Computed values

[PBEsol ΔSCF on r²SCAN+rVV10 geometries] bare wurtzite ZnO(10-10), surface Zn atom (bonded to 2 O, and to 2 F of the adsorbate; 0.2 Å above the adsorbate-free surface's top heavy atom) beside intact adsorbed MoF6, coverage 0.75 per nm² (remark: its lab check passed, but had no case like this; at best metastable, as a reacted form is lower; a bond of the surface opens): zinc 2p3/2 core-electron binding energy shift (ΔCEBE) from the same level in the substrate = 0.86 eV